According to DFT-HSE06, trigonal Ti₂N₂Se (P3̄m1) (on the lattice of Ti2N2S) has a theoretical VBM–CBM gap of 0.00 eV.

At the PBE0 level, rhombohedral Cs₃KF₄ (R3m) shows a theoretical VBM–CBM gap of 7.71 eV.